Calculated properties

diffusion of zinc along the Σ5 (210)[001] symmetrical tilt grain boundary in body-centered cubic molybdenum by PBEsol (remark: the same calculation in r2SCAN missed its lab check) => Em of the Zn–vacancy complex on Mo sites, ∥ [001] 2.41 eV